Calculated properties

Compound & Space group & System & Method & Remark & Result \\
\hline
EuGeSiZn₂ & Cmcm & - & PET-OMat-S (machine-learned potential) & - & formation energy per atom -0.40 eV atom⁻¹ \\
ordered Zr₀.₇₅Ti₀.₂₅Te₂ & - & substitutional bismuth impurity at the tellurium site (Bi_Te) (next to 1 Ti and 2 Zr) in a sheet, 1/24 substitution & vdW-DF2 & doubtful: it includes the strain energy of another functional's geometry & substitution energy E_sub 1.55 eV \\